When the surface reaction Ti(C2H5)F3* → Ti(C2H4)F3* + H* on the Al-terminated γ-TiAl(110) surface is calculated with optB88-vdW//rev-vdW-DF2 (remark: this method puts whole depositions too far uphill), the Δ_rE for separately adsorbed species is 0.19 eV.
When the etch step *RuOCl2 + *Cl → RuOCl3(g) (the Ru is an adatom, and takes Cl from the terrace) on Ru(0001) with 1.0 Cl per nm² on its terrace (1.01 nm² cell) is calculated with rev-vdW-DF2//r²SCAN+rVV10 (remark: not checked against measurements; the open-shell product is less sure), the E_rxn to the isolated products is 5.95 eV and the energy cost of releasing the gaseous product from its lowest adsorbed form found is 5.73 eV.